According to r2SCAN, a neutral vacant silicon site (site 3 of 4) in Si<sub>4</sub>TaTi [Amm2] (30-atom cell) has a mean outward shift of the defect site's first shell of neighbours of -0.024 Å and a largest shift of a host atom of 0.148 Å.

According to PBE, a neutral H interstitial in β-Ge3N4 [P63/m] (28-atom cell) (remark: doubtful) has a net spin moment of the cell of 0.372 μB and a largest spin moment on one atom of 0.010 μB.

At the r²SCAN+D3(BJ) level, a 2D sheet of InS shows an electron affinity of 4.49 eV.

According to PBEsol, HfN<sub>2</sub>Ti [Pmmn] (remark: without LO-TO splitting) has a top optical phonon of 583 cm-1.

According to PBE, a 2D sheet of MoS<sub>8</sub>W<sub>3</sub> (remark: doubtful: it includes the strain energy of another functional's geometry) has an energy of formation of -0.85 eV/atom.

At the MACE-MPA-0 (machine-learned potential) level, the CHf<sub>2</sub>O(10-10) surface [R-3m] (4.7 Å film) shows a surface energy of 2.29 J/m2.

At the r²SCAN+rVV10 level, a 2D sheet of MoS<sub>6</sub>Sn<sub>2</sub> [C2/m] (2 layers) shows a density of states within about 0.2 eV of the Fermi level of 0.214 states/eV per atom and a largest spin moment on one atom of 0.000 μB.

At the PBE level, a zinc-for-lithium substitution in H<sub>3</sub>Li<sub>2</sub>Rb [P-3m1] (1 in 8) shows a substitution energy of 1.69 eV.

In the lab, bulk SZn (zincblende, F-43m) shows a band gap of 3.7 eV (300 K). According to PBE0@PBE, a (110)-oriented surface of sphalerite (SZn) (7.6 Å film) has a calculated band gap of 4.37 eV.

According to PET-MAD-S 1.6 (machine-learned potential), a neutral vacant silicon site in wurtzite GeSi [P6<sub>3</sub>mc] (36-atom cell, Ge-rich) has a defect formation energy of 3.06 eV.

At the PBEsol level, Ca3AuN [Pm-3m] shows a density of states within about 0.4 eV of the Fermi level of 0.515 states/eV per atom.

According to optB86b-vdW, 1T-S<sub>2</sub>Sn has a hole mass (harmonic mean over directions) of 0.663 m_e.